According to r2SCAN+rVV10 with PBEsol's Born charges and ε∞, the rutile phase of TiO$_{2}$ (film orientation: (111), biaxial strain: 0%, SG: P42/mnm, axes: ideal rutile cell, a ≤ b, T: 0 K, single domain, constant strain) (remark: this method missed its lab check; undoped rutile TiO2 comes out much too soft) has an effective dielectric constant perpendicular to the film plane over a ±1 MV/cm field range of 254, a P$_{ind}$ normal to the film (E = 1 MV/cm) of 22.44 μC cm⁻² and an electrostatic energy density stored at 1 MV/cm along the film normal of 9.54 J/cm³.